- OsCd2K3O6 [C2/m, monoclinic]: r2SCAN energy above the convex hull 8 meV per atom, cohesive energy Ec 3.92 eV per atom, crystal density 6.02 g/cm^3, heat of formation with spin-orbit effects included -1.437 eV per atom
- TmOsB2 [Pnma]: r2SCAN imaginary part of the interband dielectric function at 3 eV 13, imaginary part of the interband dielectric function at 5 eV 9.7
- BaMo6Te3S3 [P-6]: r²SCAN+rVV10 Ba-5d N(EF) per eV per Ba atom 0.010, Mo-4d N(EF) per eV per Mo atom 0.021, Te-5s N(EF) per eV per Te atom 0.00, Te-5p N(EF) per eV per Te atom 0.004, S-3p N(EF) per eV per S atom 0.003
- CaSr4Ba3 [Immm, orthorhombic]: r2SCAN average Bader volume of Ba 53.0 Å^3, average Bader volume of Sr 62.3 Å^3, average Bader volume of Ca 67.8 Å^3